Simulation summary

Q: What does r²SCAN give for Al$_{2}$HfZr$_{5}$ (space group Pbam)?
A: The stiffness matrix element C$_{11}$ is 201 GPa, the stiffness matrix element C$_{12}$ is 35.4 GPa, the stiffness matrix element C$_{13}$ is 77.2 GPa, the stiffness matrix element C$_{22}$ is 200 GPa, the stiffness matrix element C$_{23}$ is 76.9 GPa and the stiffness matrix element C$_{33}$ is 158 GPa.